platinum silicide (PtSi) (Pnma), off-center Cl on the Pt site by PBEsol (remark: not checked against measurements; the crystal distorts easily, so it may depend on the cell) → E_f − E_f,min for Cl sites, Pt-rich limit bounded by zero native defect formation energy 1.27 eV, formation energy relative to the most stable Cl site, at the midpoint of the chemical potential range 0.31 eV
purple plague (AuAl2) (Fm-3m), Cl in an interstitial position, displacing one Au atom from its lattice site by r²SCAN (remark: not checked against measurements) → E_f − E_f,min for Cl sites, Au-rich limit bounded by zero native defect formation energy 1.05 eV, E_f − E_f,min for Cl sites, Al-rich limit bounded by zero native defect formation energy 1.52 eV, formation energy relative to the most stable Cl site, at the midpoint of the chemical potential range 0.59 eV